Q: What does transition-state theory on HSE06-D3(BJ)//r2SCAN+rVV10 give for the etch step (*Si)(*SiF)2SiF + H2O(g) → (*Si)(*SiF)SiF(OH) + *SiHF (H2O breaking the Si-Si chain bond) on fluorine-terminated silicon (110) with one Si-F bond per top-layer atom (1.25 nm² cell) (remark: r2SCAN+rVV10 missed its lab check on barriers)?
A: The base-10 logarithm of the reaction rate in s⁻¹ per unoccupied site, starting from the gaseous reactant at 1 Torr and 25 °C is -42.3, the base-10 logarithm of the reaction rate in s⁻¹ per unoccupied site, starting from the gaseous reactant at 1 Torr and 250 °C is -23.0, the base-10 logarithm of the reaction rate in s⁻¹ per unoccupied site, starting from the gaseous reactant at 1 Torr and 600 °C is -12.6, the log10 of the forward rate constant (s⁻¹) at 25 °C, starting from the adsorbed reactant is -37.1, the log10 of the forward rate constant (s⁻¹) at 250 °C, starting from the adsorbed reactant is -16.1 and the log10 of the forward rate constant (s⁻¹) at 600 °C, starting from the adsorbed reactant is -4.9.

Q: What does transition-state theory on HSE06-D3(BJ)//r2SCAN+rVV10 with a CCSD(T) cluster correction give for the reaction O-MoCl4* + H2O → O-MoCl3(OH)* + HCl (co-reactant's ligand exchange; following O-H* + MoCl5 → O-MoCl4* + HCl; the grafted Mo is bonded to one O of the surface) on alpha-cristobalite SiO2 (101) surface, single silanol coverage 4.9 /nm² (1.63 nm² cell) (remark: r2SCAN+rVV10 missed its lab check on barriers; a lower path may exist; the products lie above the transition state)?
A: The log₁₀ of the rate of crossing the barrier from the gas, per free site, in s⁻¹, at p = 1 Torr and T = 200 °C is 0.4, the log₁₀ of the rate of crossing the barrier from the gas, per free site, in s⁻¹, at p = 1 Torr and T = 300 °C is 0.5, the log₁₀ of the rate of crossing the barrier from the gas, per free site, in s⁻¹, at p = 1 Torr and T = 400 °C is 0.6, the base-10 logarithm of the rate constant (s⁻¹) at 100 °C, with the adsorbed state as the initial state is -0.9, the base-10 logarithm of the rate constant (s⁻¹) at 200 °C, with the adsorbed state as the initial state is 1.9 and the base-10 logarithm of the rate constant (s⁻¹) at 300 °C, with the adsorbed state as the initial state is 3.7.

Task: estimate the transition-state theory on rev-vdW-DF2//r2SCAN+rVV10 result for the reaction SnH4(g) → SnH3* + H* (dissociative adsorption; SnH3 goes to the Ge atom and H to the Si atom) at the two atoms of one dimer (bare Si and bare Ge) on 2×1-reconstructed clean Si(001) (2.36 nm² cell) (remark: r2SCAN+rVV10 missed its lab check on barriers; a barrierless path may exist).
Answer: log₁₀ of the rate of crossing the barrier from the gas, per free site, in s⁻¹, at p = 1 Torr and T = 800 °C 4.4, log₁₀ of the rate of crossing the barrier from the gas, per free site, in s⁻¹, at p = 1 Torr and T = 1000 °C 4.2, base-10 logarithm of the rate constant (s⁻¹) at 400 °C, with the adsorbed state as the initial state 11.4, base-10 logarithm of the rate constant (s⁻¹) at 600 °C, with the adsorbed state as the initial state 11.6, base-10 logarithm of the rate constant (s⁻¹) at 800 °C, with the adsorbed state as the initial state 11.7 and base-10 logarithm of the rate constant (s⁻¹) at 1000 °C, with the adsorbed state as the initial state 11.7

Q: What does transition-state theory on RPBE//r2SCAN+rVV10 give for the reaction SiH3CH3(g) → SiH2CH3* + H* (dissociative adsorption; SiH2CH3 goes to the As atom and H to the Si atom) at the two atoms of one dimer (bare Si and bare As) on 2×1-reconstructed clean Si(001) (2.36 nm² cell) (remark: r2SCAN+rVV10 missed its lab check on barriers)?
A: The log₁₀ of the rate of crossing the barrier from the gas, per free site, in s⁻¹, at p = 1 Torr and T = 400 °C is -3.7, the log₁₀ of the rate of crossing the barrier from the gas, per free site, in s⁻¹, at p = 1 Torr and T = 600 °C is -2.4, the log₁₀ of the rate of crossing the barrier from the gas, per free site, in s⁻¹, at p = 1 Torr and T = 800 °C is -1.6 and the log₁₀ of the rate of crossing the barrier from the gas, per free site, in s⁻¹, at p = 1 Torr and T = 1000 °C is -1.0.